Calculated properties

Formula, Symmetry, System, Theory, Result
orthorhombic AlGa₂Sb₃, "Imm2, No. 44", under uniaxial strain of +2% in the [100] direction, PBE, longest distance from Al to its first shell of neighbours 2.713 Å; mean transverse strain -0.453 %
orthorhombic lanthanum aluminate, "Imma, No. 74", -, PBEsol, longest distance from Al to its first shell of neighbours 1.899 Å
monoclinic Al₂GaIn₃N₆, "Cm, No. 8", +1% equibiaxial strain in (100), PBE, longest distance from Al to its first shell of neighbours 1.981 Å; strain normal to the (100) plane -0.826 %
orthorhombic Al₄MoTi, "Amm2, No. 38", -1% equibiaxial strain in (010), PBEsol, longest distance from Al to its first shell of neighbours 2.852 Å; strain normal to the (010) plane 1.141 %
scandium aluminate perovskite, -, -1.2% equibiaxial strain in (001), PBE, longest distance from Al to its first shell of neighbours 1.916 Å; strain normal to the (001) plane 0.827 %
orthorhombic aluminum tantalate, "Cmc2₁, No. 36", +2.25% equibiaxial strain in (001), PBEsol, longest distance from Al to its first shell of neighbours 1.938 Å; strain normal to the (001) plane -2.453 %
beta-copper aluminum oxide, -, +2% equibiaxial strain in (010), PBEsol, longest distance from Al to its first shell of neighbours 1.796 Å; strain normal to the (010) plane -2.061 %
In5AlN4P2, Cm, +1.2% uniaxial strain along [100], PBE, longest distance from Al to its first shell of neighbours 2.041 Å; mean transverse strain -0.351 %